Calculated properties

Cs2WOCl5 in I4mm, #107
functional: r2SCAN+U+rVV10
electron density of states mass: 6.2 m_e
effective density of conduction states at 300 K: 3.9e+20 per cm³
distance to the next conduction band of its spin: 0.01 eV
hole mass: 11 m_e
hole density of states mass: 6.4 m_e
effective density of valence states at 300 K: 4.1e+20 per cm³

Ho4RuBr5 in P4_2/nnm, #134
functional: r2SCAN+rVV10
electron density of states mass: 4.2 m_e
effective density of conduction states at 300 K: 2.1e+20 per cm³
distance to the next conduction band: 0.00 eV
hole mass: 1.7 m_e
hole density of states mass: 1.3 m_e
effective density of valence states at 300 K: 3.9e+19 per cm³

La3VO6 in Cmc2_1, #36
functional: r2SCAN+U
electron density of states mass: 1.4 m_e
effective density of conduction states at 300 K: 4.2e+19 per cm³
distance to the next conduction band of its spin: 0.35 eV
distance to the conduction bottom of the other spin: 0.35 eV
hole mass: 15 m_e
hole density of states mass: 5.9 m_e

NaBaSeF in P4/nmm, #129
functional: r2SCAN+rVV10
electron density of states mass: 0.37 m_e
effective density of conduction states at 300 K: 5.6e+18 per cm³
distance to the next conduction band: 0.24 eV
hole mass: 1.6 m_e
hole density of states mass: 5.6 m_e
effective density of valence states at 300 K: 3.3e+20 per cm³

LaPdIrO6 in P-31c, #163
functional: r2SCAN
electron density of states mass: 14 m_e
effective density of conduction states at 300 K: 1.3e+21 per cm³
distance to the next conduction band of its spin: 0.00 eV
hole mass: 13 m_e
hole density of states mass: 14 m_e
effective density of valence states at 300 K: 1.3e+21 per cm³

MnTi2O5 in Cmcm, #63
functional: r2SCAN+U
electron density of states mass: 5.0 m_e
effective density of conduction states at 300 K: 2.8e+20 per cm³
distance to the next conduction band of its spin: 0.00 eV
hole mass: 32 m_e
hole density of states mass: 23 m_e
effective density of valence states at 300 K: 2.7e+21 per cm³

KNaAgCl3 in P2_1/m, #11
functional: r2SCAN+rVV10
electron density of states mass: 0.63 m_e
effective density of conduction states at 300 K: 1.3e+19 per cm³
distance to the next conduction band: 2.28 eV
hole mass: 3.7 m_e
hole density of states mass: 6.0 m_e
effective density of valence states at 300 K: 3.7e+20 per cm³

BaCo2F6 in P-31m, #162
functional: r2SCAN+U
electron density of states mass: 27 m_e
effective density of conduction states at 300 K: 3.5e+21 per cm³
distance to the next conduction band of its spin: 0.00 eV
distance to the conduction bottom of the other spin: 0.34 eV
hole mass: 30 m_e
hole density of states mass: 15 m_e

Ca3SeO6 in P2_1/c, #14
functional: r2SCAN
electron density of states mass: 1.0 m_e
effective density of conduction states at 300 K: 2.7e+19 per cm³
distance to the next conduction band: 0.25 eV
hole mass: 5.7 m_e
hole density of states mass: 13 m_e
effective density of valence states at 300 K: 1.2e+21 per cm³

K3BiHg2O6 in C2/m, #12
functional: r2SCAN
electron density of states mass: 0.62 m_e
effective density of conduction states at 300 K: 1.2e+19 per cm³
distance to the next conduction band: 2.37 eV
hole mass: 2.8 m_e
hole density of states mass: 4.7 m_e
effective density of valence states at 300 K: 2.5e+20 per cm³

TlRh(CO3)2 in R-3, #148
functional: r2SCAN
electron density of states mass: 17 m_e
effective density of conduction states at 300 K: 1.7e+21 per cm³
distance to the next conduction band: 0.16 eV
hole mass: 1.7 m_e
hole density of states mass: 3.6 m_e
effective density of valence states at 300 K: 1.7e+20 per cm³

C16H16O6 in P-1
functional: r2SCAN+rVV10
electron density of states mass: 5.1 m_e
effective density of conduction states at 300 K: 2.9e+20 per cm³
distance to the next conduction band: 0.29 eV
hole mass: 4.0 m_e
hole density of states mass: 3.4 m_e
effective density of valence states at 300 K: 1.6e+20 per cm³